{"compound": "Hf2ZrTi2O10", "space_group": "No. 160", "method": "PET-OMat-S (machine-learned potential)", "remark": "without LO-TO splitting", "top optical phonon [cm⁻¹]": 641}